Computed values

Mn at the Σ13 (31-40)[0001] symmetric tilt grain boundary in hcp Ru, one solute atom per 0.83 nm²
functional: DFT-PBEsol
remark: the same calculation in r2SCAN missed its lab check
ΔE_seg for the most stable segregation site, bulk Ru substitutional reference (negative = attractive): -0.04 eV

Mn-doped Ru(0001)/bilayer graphene coincidence interface, 1 solute per 0.82 nm², 13:16 surface-cell coincidence, twist 13.9°, graphene strain -1% and -1%
functional: rev-vdW-DF2
remark: not checked against measurements; an idealized interface, with no sites tried inside the graphene
ΔE_seg for the most stable segregation site, bulk Ru substitutional reference (negative = attractive): -0.33 eV

Pt at the Ru(0001)/O-terminated α-quartz SiO2(0001) coincidence interface, one solute atom per 0.82 nm², with SiO2 strained -0.9% and -0.9% to fit a 13:4 surface-cell match at 13.9° rotation
functional: RPBE
remark: not checked against measurements; an idealized interface, with no sites tried inside the SiO2
ΔE_seg for the most stable segregation site, bulk Ru substitutional reference (negative = attractive): -0.22 eV

Ni at the coincidence interface of Ru(0001) with N-terminated WC-type TaN(0001), substituting for Ru 1.0 Å from the interface plane, one solute atom per 1.01 nm², matched at 16:13 surface cells, rotated by 13.9°, TaN strained by 2.2% and 2.2%
functional: DFT-r2SCAN
remark: not checked against measurements; an idealized interface, with no sites tried inside the TaN
energy change on moving the solute from a substitutional site in bulk Ru to the segregation site: -0.30 eV

S at the coincidence interface of Ru(0001) with N-terminated wurtzite AlN(000-1), substituting for Ru 1.0 Å from the interface plane, one solute atom per 0.76 nm², matched at 4:3 surface cells, rotated by 30°, AlN strained by 0.5% and 0.5%
functional: DFT-r2SCAN
remark: not checked against measurements; an idealized interface, with no sites tried inside the AlN
energy change on moving the solute from a substitutional site in bulk Ru to the segregation site: -1.80 eV

interfacial Cr in the Ru(0001)/Ti-TiN(111) coincidence interface (Ti-terminated TiN), substituting on the most open Ru site, one solute atom per 1.01 nm², matched at 16:13 surface cells, rotated by 13.9°, TiN strained by 0.3% and 0.3%
functional: DFT-r2SCAN
remark: not checked against measurements; an idealized interface, with no sites tried inside the TiN
energy change on moving the solute from a substitutional site in bulk Ru to the segregation site: 0.17 eV